Q: What does BEEF-vdW give for hexagonal ThCd2(11-20) surface (No. 191) (5.0 Å thick film) (remark: doubtful: it includes the strain energy of another functional's geometry)?
A: The γ_surf is 0.9 J/m².

Task: estimate the TASK result for orthorhombic SnGeTe2 (No. 43).
Answer: computed width of the largest electronic gap close to EF 0.833 eV and computed gap between the highest occupied and lowest unoccupied levels 0.833 eV

Q: What does PBEsol give for a neutral Sb vacancy (site 2 of 3) in GaBPSb (Cm) (24-atom cell, from the pure elements)?
A: The ΔEf is 1.6 eV.

Task: estimate the AM05 result for tetragonal Ti2PdNi2(100) surface (No. 127) (6.7 Å thick film).
Answer: work function Φ 3.4 eV